Calculations on orthorhombic GaYSe2H2 [Pmm2] with PET-MAD-S 1.6 (machine-learned potential) yield a volume of 16 Å³ per atom.